Simulation summary

OFR2 run on tetragonal MoTa2 (P4/nmm) finished: density of electronic states g(E) within roughly 0.2 eV on either side of the Fermi level = 0.910 states/eV per atom
PBEsol run on RuSrSi2, (010)-oriented film, thickness: approx. 8 Å, indexing: ordered cell, substitution: Os for outermost Ru finished: density of electronic states g(E) within roughly 0.2 eV on either side of the Fermi level = 0.596 states/eV per atom
r2SCAN run on orthorhombic Zr4N (1 1 0) surface (Cmce), 11.1 Å thick film finished: density of electronic states g(E) within roughly 0.2 eV on either side of the Fermi level = 0.881 states/eV per atom
HSE12s+SOC run on tetragonal PdMoV2 (1 1 0) surface (P4/mmm), 6.5 Å thick film finished: density of electronic states g(E) within roughly 0.2 eV on either side of the Fermi level = 0.669 states/eV per atom
HSE06 run on La4CoTe2 (I4/mmm), (100) surface, 12.1 Å film finished: density of electronic states g(E) within roughly 0.2 eV on either side of the Fermi level = 0.762 states/eV per atom
HSE12s run on rhombohedral VTi2WC4 (R3m) finished: density of electronic states g(E) within roughly 0.2 eV on either side of the Fermi level = 0.335 states/eV per atom
r2SCAN+rVV10 run on WCoPt (Imm2), (110) surface, 10.9 Å film finished: density of electronic states g(E) within roughly 0.2 eV on either side of the Fermi level = 0.859 states/eV per atom
r2SCAN run on hexagonal InIrHf (10-10) surface (P-62m), 22.1 Å thick film finished: density of electronic states g(E) within roughly 0.2 eV on either side of the Fermi level = 0.395 states/eV per atom
WC run on V3Ru4Zn (R-3m), (11-20) surface, 8.4 Å film finished: density of electronic states g(E) within roughly 0.2 eV on either side of the Fermi level = 0.798 states/eV per atom
HSE12s run on rhombohedral Cu3Pt3Ti2 (R32) finished: density of electronic states g(E) within roughly 0.2 eV on either side of the Fermi level = 0.298 states/eV per atom
HSEsol+SOC run on rhombohedral Cu2RhBa (R3m) finished: density of electronic states g(E) within roughly 0.2 eV on either side of the Fermi level = 0.371 states/eV per atom, average electron speed at the Fermi level = 6.681 10⁵ m/s
PBEsol run on hexagonal Sn2Ga3CoSc3 (P-62m) finished: density of electronic states g(E) within roughly 0.2 eV on either side of the Fermi level = 0.392 states/eV per atom, G_VRH = 53.37 GPa, VRH Young's modulus = 132.9 GPa, elastic modulus C11 = 140.4 GPa, elastic modulus C12 = 62.02 GPa, elastic modulus C13 = 54.15 GPa
HSE06 run on ZrGe (Pnma), (001) surface, 13.4 Å film finished: density of electronic states g(E) within roughly 0.2 eV on either side of the Fermi level = 0.400 states/eV per atom
optB88-vdW run on PtAl, (110) film, about 9 Å thick, with Ga for the outermost Al finished: density of electronic states g(E) within roughly 0.2 eV on either side of the Fermi level = 0.442 states/eV per atom
HISS run on tetragonal Zn3CrZr4 (1 1 0) surface (P4/mmm), 6.9 Å thick film finished: density of electronic states g(E) within roughly 0.2 eV on either side of the Fermi level = 0.370 states/eV per atom, near-E_F spin polarization = 17.14 %, maximum atom-resolved spin moment = 3.670 Bohr magnetons
PBEsol run on orthorhombic IrYSi (0 1 0) surface (Pnma), 6.3 Å thick film finished: density of electronic states g(E) within roughly 0.2 eV on either side of the Fermi level = 0.658 states/eV per atom
BEEF-vdW run on Ni2AuIn2 (P4/mbm), (100) surface, 13.7 Å film finished: density of electronic states g(E) within roughly 0.2 eV on either side of the Fermi level = 0.548 states/eV per atom
HSE12 run on tetragonal GaIn3Mg4 (1 1 0) surface (P4/mmm), 11.3 Å thick film (remark: doubtful) finished: density of electronic states g(E) within roughly 0.2 eV on either side of the Fermi level = 0.426 states/eV per atom
PBEsol run on tetragonal AuCo2Hf2 (1 0 0) surface (P4/mbm), 3.5 Å thick film finished: density of electronic states g(E) within roughly 0.2 eV on either side of the Fermi level = 0.952 states/eV per atom, maximum atom-resolved spin moment = 0.527 Bohr magnetons
PBEsol run on monoclinic HgLi2HF6 (1 0 0) surface (C2/m), 5.6 Å thick film finished: density of electronic states g(E) within roughly 0.2 eV on either side of the Fermi level = 0.393 states/eV per atom
PBEsol run on tetragonal CuNiZr4 (1 0 0) surface (I422), 13.1 Å thick film (remark: doubtful: the average over energy may be far from the value at the Fermi level itself, and can even change the other way) finished: density of electronic states g(E) within roughly 0.2 eV on either side of the Fermi level = 1.084 states/eV per atom
PBEsol run on tetragonal Ni4GdAs2 (0 0 1) surface (P4_2/mnm), 9.3 Å thick film finished: density of electronic states g(E) within roughly 0.2 eV on either side of the Fermi level = 0.875 states/eV per atom, near-E_F spin polarization = -6.44 %, maximum atom-resolved spin moment = 6.947 Bohr magnetons
LDA run on monoclinic Mo2W3Ge2Si8 (1 1 0) surface (C2/m), 7.8 Å thick film finished: density of electronic states g(E) within roughly 0.2 eV on either side of the Fermi level = 0.462 states/eV per atom
MS-PBEl run on orthorhombic In2NiDy (Cmcm) finished: density of electronic states g(E) within roughly 0.2 eV on either side of the Fermi level = 1.343 states/eV per atom, near-E_F spin polarization = -62.25 %, maximum atom-resolved spin moment = 4.485 Bohr magnetons